DFT results

Ga8B7N7Cl24 (P1) by DFT-r2SCAN => magnetic moment 0.00 μB per atom
V2AgF7 (No. 2) by DFT-r2SCAN => magnetic moment 0.40 μB per atom
Cu13Ge2 (No. 2) by DFT-r2SCAN => magnetic moment 0.00 μB per atom
PaGe2 (Cmcm) by DFT-r2SCAN => magnetic moment 0.00 μB per atom
Ga4Ni6Mg9O21 (No. 2) by DFT-HSE06 (remark: the magnetic order is undecided) => magnetic moment 0.10 μB per atom
Ti2GeO6 (No. 136) by DFT-HSE06 => magnetic moment 0.00 μB per atom
Cs3BiSe4 (P21/c) by r2SCAN+rVV10 => magnetic moment 0.00 μB per atom
gamma-Ca2SiO4 (Pnma) by DFT-HSE06 => magnetic moment 0.00 μB per atom
Ga2Rh3Na (No. 164) by DFT-r2SCAN => magnetic moment 0.00 μB per atom
Bi2K6O (No. 12) by r2SCAN+rVV10 => magnetic moment 0.00 μB per atom
Mo2V2O11 (No. 12) by DFT-r2SCAN => magnetic moment 0.00 μB per atom
Tc3Co (R-3m) by DFT-r2SCAN (remark: the magnetic order is undecided) => magnetic moment 0.15 μB per atom
OsW (No. 51) by DFT-r2SCAN => magnetic moment 0.00 μB per atom
Ga4BaO7 (No. 149) by DFT-r2SCAN => magnetic moment 0.00 μB per atom
ThCaN2 (No. 141) by DFT-r2SCAN => magnetic moment 0.00 μB per atom
Ni14Ca2B (No. 136) by DFT-r2SCAN => magnetic moment 0.36 μB per atom